Simulation summary

PBE predicts that Co2SrO3 [Cmmm] (-1.6% (010) biaxial strain) has a mean atomic volume of 13 Å3/atom.
LDA gives GaAgLa2Sb4 [P-4m2] a DOS within ~0.2 eV of EF of 0.429 states/eV per atom.